LiAg2SbS4 in I-4 | r2SCAN meta-GGA (remark: without LO-TO splitting) | maximum zone-center phonon frequency (no LO-TO splitting) 364 cm-1